Computed values

DFT (PBEsol) predicts that a neutral silicon vacancy (next to 3 C) in CSi$_{3}$ (space group P3m1) (in the carbon-rich limit, using a cell of 36 atoms) has a ΔE$_{f}$ of -0.72 eV. MACE-MPA-0 (machine-learned potential) predicts that a neutral tin vacancy in SnSiC$_{2}$ (space group P$\bar{4}$m2) (relative to the pure elements, supercell of 32 atoms) has a ΔE$_{f}$ of 2.37 eV.